{"compound": "MgIn₅ intermetallic", "space_group": "P6̄2m", "system": "(101̄0) surface plane, slab thickness = 20.2 Å", "method": "PET-OMAD-S (machine-learned potential)", "surface energy per unit area [J m-2]": 0.46}